Calculated properties

Within hybrid DFT (HSE06), orthorhombic NaGe₃P₃ in #26 is found to have a HSE06 BTE lattice thermal conductivity κ_L in the best-conducting direction at 300 K of 8.77 W m⁻¹ K⁻¹. MgAu2Ga2 in P-3m1 was studied in r2SCAN+rVV10, where its enthalpy of formation equals -0.3 eV per atom. monoclinic Zr₄YN₄ in #12 was studied in DFT (r2SCAN), where its enthalpy of formation equals -1.7 eV per atom. Within DFT (r2SCAN), Mn5PdS8 in C2/m is found to have an enthalpy of formation of -0.8 eV per atom. CuIn5Se8 in P-42m was studied in DFT (r2SCAN), where its lattice thermal conductivity along the most conductive direction at 300 K (BTE, r2SCAN) equals 3.72 W m⁻¹ K⁻¹. hexagonal Ga₂Ag₃Na in #191 was studied in DFT (r2SCAN), where its shear modulus equals 31 GPa and its elastic modulus (E) equals 80 GPa. Within DFT (r2SCAN), Na3BP2 in P21/c is found to have a shear modulus of 10 GPa and an elastic modulus (E) of 27 GPa. triclinic V₄Ni₂O₉ in #1 was studied in r2SCAN+U with the gap of HSE06, with independent particles, where its extinction coefficient κ of the film at a wavelength of 365 nm equals 0.21 and its Re(ñ) of the film at 365 nm equals 2.26.